With DD-RSH-CAM, we obtain for the Se_{O} defect in β-Ga2O3 [C2/m, no. 12] (at the 4i position with 3 Ga nearest neighbours at 1.91 Å on average) (remark: this charge state isn't settled) a distance from the Se atom to its nearest neighbour, O (charge +6) of 1.68 Å, a displacement of the Se atom from the lattice site (charge +6) of 1.71 Å, a distance from the Se atom to its nearest neighbour, O (charge +4) of 1.76 Å, a displacement of the Se atom from the lattice site (charge +4) of 0.84 Å, a distance from the Se atom to its nearest neighbour, O (charge +2) of 1.80 Å and a displacement of the Se atom from the lattice site (charge +2) of 0.73 Å.
Calculations on the Se_{O} defect in B-Ta2O5 [C2/c, no. 15] (8f site, 2-fold Ta coordination, ⟨d⟩ = 1.92 Å) with DD-RSH-CAM yield a distance from the Se atom to its nearest neighbour, O (charge +6) of 1.62 Å, a displacement of the Se atom from the lattice site (charge +6) of 1.48 Å, a distance from the Se atom to its nearest neighbour, O (charge +4) of 1.69 Å, a displacement of the Se atom from the lattice site (charge +4) of 1.36 Å, a distance from the Se atom to its nearest neighbour, Ta (charge 0) of 2.37 Å and a displacement of the Se atom from the lattice site (charge 0) of 0.81 Å.
With HSE, we obtain for the Se_{O} defect in tetragonal ZrO2 (remark: this charge state isn't settled) a distance from the Se atom to its nearest neighbour, O (charge +6) of 1.72 Å, a displacement of the Se atom from the lattice site (charge +6) of 1.95 Å, a distance from the Se atom to its nearest neighbour, O (charge +2) of 1.83 Å, a displacement of the Se atom from the lattice site (charge +2) of 0.42 Å, a distance from the Se atom to its nearest neighbour, Zr (charge 0) of 2.47 Å and a displacement of the Se atom from the lattice site (charge 0) of 0.34 Å.